When CaAgAuIn [F-43m] is calculated with r2SCAN+D3(BJ)-ATM, the electronic DOS in a window of about ±0.4 eV centered on the Fermi energy is 0.372 states/eV per atom and the ΔE_mix vs. Fm3̄m CaAg₂In and Fm3̄m CaAu₂In is -9.968 meV/atom. When BeS [P-3m1] (-3% biaxial strain in the (0001) plane, other dimensions held) is calculated with rVV10 (remark: without LO-TO splitting), the highest optical phonon frequency at Γ is 635 cm⁻¹. We ran DFT-LDA on ordered Hf₀.₅Ti₀.₅NbC₂ [P2/m, no. 10] and found that its ΔE_f is -0.82 eV atom⁻¹. When yttrium indium oxide (YInO₃) [Pna2₁, no. 33] (keeping the BiInO₃ lattice) is calculated with DFT (r2SCAN), the lowest zone-centre optic mode frequency (negative when imaginary) is 85.75 cm⁻¹, the average high-frequency dielectric constant is 4.364 and the orientationally averaged refractive index in the long-wavelength limit is 2.089. When arsenopyrite (iron sulfarsenide) is calculated with PET-OMAD-S (machine-learned potential) (remark: without LO-TO splitting), the highest optical phonon frequency at Γ is 460 cm⁻¹. We ran r2SCAN+D3(BJ)-ATM on Ag₄Mg₃Ti [P4/mmm, no. 123] and found that its electronic DOS in a window of about ±0.2 eV centered on the Fermi energy is 0.565 states/eV per atom. When fluorite-type purple gold ((111)-plane biaxial strain: -0.5%) is calculated with hybrid DFT (HSE06), the lowest zone-centre optic mode frequency (negative when imaginary) is 229.3 cm⁻¹. We ran DFT (r2SCAN) on silicon (Si) [Ia3̄, no. 206] and found that its lowest zone-centre optic mode frequency (negative when imaginary) is 174.4 cm⁻¹. We ran hybrid DFT (HSE06) on HfN₃Y₂ [P3̄m1, no. 164] (remark: without LO-TO splitting) and found that its highest optical phonon frequency at Γ is 523 cm⁻¹. We ran PET-OMat-S (machine-learned potential) on ordered In₀.₅Ga₀.₅P₀.₅Sb₀.₅ [P3m1, no. 156] ((0001)-plane biaxial strain: -1%) and found that its energy difference ΔE with respect to the unstrained lattice is 1.281 meV/atom and its average in-plane stress (tensile positive) is -0.709 GPa. When MgSe [R3m] is calculated with DFT (PBEsol) (remark: doubtful: two programs disagree under PBEsol), the lowest zone-centre optic mode frequency (negative when imaginary) is 47.43 cm⁻¹. When ZrTaSi [P4/nmm] is calculated with PET-OMat-S (machine-learned potential), the volume is 18.3 Å3/atom. We ran DFT (r2SCAN) on ordered Sn₀.₆₂₅Si₀.₃₇₅ [Cm, no. 8] and found that its mean separation ⟨d⟩ between tin and its 4 closest neighbors is 2.689 Å. When RbLi2SbBr6 [R-3] (+0.8% biaxial strain in the (0001) plane) is calculated with mBEEF, the energy difference ΔE with respect to the unstrained lattice is -0.131 meV/atom and the average in-plane stress (tensile positive) is 0.098 GPa. We ran hybrid DFT (HSE06) on C₅Si₃W₂ [R3m, no. 160] and found that its electronic DOS in a window of about ±0.2 eV centered on the Fermi energy is 0.231 states/eV per atom. We ran PET-OMAD-S (machine-learned potential) on RbAlSe2 [I4/mcm] (remark: without LO-TO splitting) and found that its highest optical phonon frequency at Γ is 392 cm⁻¹.